rearranged form of amorphous Si3N4 with NH2 and NH, one impact of a neutral 50 eV Ar atom, incident at 55° from the normal, on a line that passes 1.34 Å from H 2.4 Å below the top and 1.36 Å from N 3.0 Å below the top, slab at 0 K, depths below the host's highest atom, negative above it
functional: r²SCAN molecular dynamics
remark: one trajectory, not a mean; a learned potential made the glass
E$_{k}$(slab) after 0.8 fs: 0.00 eV
E$_{k}$(slab) after 5 fs: 0.00 eV
E$_{k}$(slab) after 9.2 fs: 0.00 eV
E$_{k}$(slab) after 13.4 fs: 0.02 eV
E$_{k}$(slab) after 17.6 fs: 0.17 eV
E$_{k}$(slab) after 22 fs: 1.19 eV

clean (110) surface of molybdenum, one impact of a neutral 35 eV Ar atom, perpendicular incidence, nominal impact point 0.1 Å from the topmost Mo, incidence axis 0.10 Å from Mo in the top layer and 1.47 Å from Mo 2.1 Å below that layer, T$_{s}$ = 0 K, depth zero at the host's topmost atom and increasing into the bulk
functional: r²SCAN molecular dynamics
remark: one trajectory, not a mean
E$_{k}$(slab) after 34.5 fs: 23.07 eV
E$_{k}$(slab) after 44.6 fs: 15.87 eV
E$_{k}$(slab) after 54.7 fs: 16.04 eV
E$_{k}$(slab) after 64.8 fs: 15.18 eV
E$_{k}$(slab) after 107.4 fs: 7.20 eV
E$_{k}$(slab) after 695.7 fs: 5.34 eV